First-principles data

* FeIrSi [Pnma, orthorhombic]: r²SCAN mean atoms-in-molecules (AIM) basin volume for Fe 9.9 Å3, mean atoms-in-molecules (AIM) basin volume for Ir 18.6 Å3, mean atoms-in-molecules (AIM) basin volume for Si 9.6 Å3
* Y$_8$GeP$_3$Se$_4$ [R$\bar{3}$m, rhombohedral]: r²SCAN plasma energy ħω_p 4.23 eV, root-mean-square Fermi velocity 7.40 ×10⁵ m/s, resistivity–mean free path product (ρλ) 21.1 ×10⁻¹⁶ Ω m², lowest plasma frequency ω$_p$ 3.77 eV, Drude plasma energy (maximum over directions) 4.44 eV, resistivity scaling figure of merit ρλ for the best axis 19.6 ×10⁻¹⁶ Ω m²
* Rb$_3$CaHg$_2$Br$_9$ [P$\bar{3}$m1, trigonal]: r2SCAN+rVV10 enthalpy of formation -1.45 eV per atom
* LiPbSb [P4/nmm]: r2SCAN+rVV10 shifted to the HSE06 gap static refractive index n(0) 6.07, high-frequency relative permittivity 36.8, real part of the complex refractive index at 589 nm 4.15, optical anisotropy Δn in the long-wavelength limit 1.182, Δn(589 nm) 4.544, threshold energy for direct absorption of 1 per micrometer 1.18 eV
* SrMnIrO6 [P312]: r2SCAN+U shifted to the HSE06 gap computed onset–gap separation (E$_{onset}$ − E$_{gap}$) 0.28 eV, threshold energy for direct absorption of 10 per micrometer 2.65 eV, direct absorption coefficient at 589 nm 2.3 per μm, maximum theoretical PV efficiency for a 0.5-micrometer-thick absorber (direct absorption only) 16.8 %
* Bi3GaO6 [P21/c]: r²SCAN C$_{11}$ 207 GPa, C$_{12}$ 107 GPa, C$_{13}$ 104 GPa, C$_{22}$ 218 GPa, C$_{23}$ 101 GPa, C$_{33}$ 210 GPa
* Li3Y3USe8 [R-3m]: r2SCAN+rVV10 net magnetization 0.00 Bohr magnetons per atom
* Y$_4$Pd$_3$Ag [Pmm2, orthorhombic]: r²SCAN principal component of the electric field gradient at the silver site -7.70 ×10²¹ V/m², asymmetry parameter of the electric field gradient at Ag 0.58
* Mg4IrPd3 [P4/mmm]: r²SCAN 450 nm reflectance 60 %, 550 nm reflectance 63 %, 633 nm reflectance 67 %, 650 nm reflectance 67 %
* CoNi$_2$ [Immm, orthorhombic]: r²SCAN principal component of the electric field gradient at the cobalt site -2.72 ×10²¹ V/m², asymmetry parameter of the electric field gradient at Co 0.14, absolute value of eQV_zz/h at the cobalt nucleus 27.6 MHz, highest-frequency Co NQR line 5.90 MHz, principal component of the electric field gradient at the nickel site 0.17 ×10²¹ V/m², asymmetry parameter of the electric field gradient at Ni 0.26
* VCoGa [P6$_3$/mmc, hexagonal]: r²SCAN spectral width of the indefinite-permittivity range 0.00 eV, mean interband ε″ (800–2500 nm) 53
* Mg4PtSn [C2/c]: r²SCAN plasma energy ħω_p 3.68 eV, root-mean-square Fermi velocity 5.85 ×10⁵ m/s, resistivity–mean free path product (ρλ) 23.2 ×10⁻¹⁶ Ω m², lowest plasma frequency ω$_p$ 3.23 eV, Drude plasma energy (maximum over directions) 4.12 eV, resistivity scaling figure of merit ρλ for the best axis 19.7 ×10⁻¹⁶ Ω m²